Compound  Case  Functional  Remark  Transition-state energy (relative to the separated reactants) [eV]  Activation barrier (from the adsorbed state) [eV]
non-crystalline SiO₂ with 4.1 surface OH groups per square nanometer  reaction O-[C5H13O2Si]* + RuCp2 → O-Ru(C5H5)* + [C5H13O2Si]C5H5 (RuCp2 = bis(cyclopentadienyl)ruthenium) at a full inhibitor layer of trimethoxy(propyl)silane (bound by Si(nPr)(OMe)3 + H* → SiC5H13O2* + CH4O; 2.8 per nm²), less one molecule per cell,, surface cell area 1.45 nm²  rev-vdW-DF2//r2SCAN+rVV10  not checked against measurements; a higher saddle may lie on the way; from a constrained structure, not a true saddle; one patch of a glass that a learned potential made; the slab has a lower form  3.17  3.83